Simulation summary

compound & symmetry & functional & computed band gap [eV] & measured \\
\hline
zinc-blende CdS & F$\bar{4}$3m, no. 216 & G0W0 with spin-orbit coupling & 2.34 & band gap 2.42 eV (sphalerite, 298 K) \\
monoclinic As2 Mg4 O9 & P2$_{1}$/c, no. 14 & HSE06 & 5.34 & - \\